1. bare W(110) against amorphous Si3N4 having 4.3 NH2 and 4.3 NH sites per nm², initial uptake of HfI4 after the inhibitor acetylacetone (enol) (100 Pa; a full layer wherever it stays), under 10 Pa of precursor: transition-state theory on optB88-vdW//r2SCAN+rVV10 (no better than guessing on published processes) (remark: r2SCAN+rVV10 missed its lab check on sticking probabilities; first steps on ideal surfaces, not a film's selectivity; one patch of a glass that a learned potential made; the limits are for a further step that takes 1 s or no time; the slab has a lower form; this approach missed its lab check on selectivity; uptake on Si3N4 may be too high) lower bound on the orders of magnitude by which uptake is faster on W(110) than on Si3N4 at 150 °C -17.4, lower bound on the orders of magnitude by which uptake is faster on W(110) than on Si3N4 at 250 °C 12.9, lower bound on the orders of magnitude by which uptake is faster on W(110) than on Si3N4 at 350 °C 9.1, upper limit of log10 of the uptake rate on W(110) over that on Si3N4 at 150 °C 38.8, upper limit of log10 of the uptake rate on W(110) over that on Si3N4 at 250 °C 31.6, upper limit of log10 of the uptake rate on W(110) over that on Si3N4 at 350 °C 26.7